We ran PET-OMat-S (machine-learned potential) on Ge2HfPt (P4/nmm, #129) and found that its incompressibility is 127 GPa.
When YRhCoP2 (I-4m2) is calculated with SevenNet-0 (machine-learned potential) (remark: not the ground state), the incompressibility is 155 GPa.
We ran DFT-PBEsol on CsO2Sb (C2/c, #15) and found that its incompressibility is 24 GPa.
We ran WC on BaBr6NiZn (P312, #149) and found that its incompressibility is 32 GPa.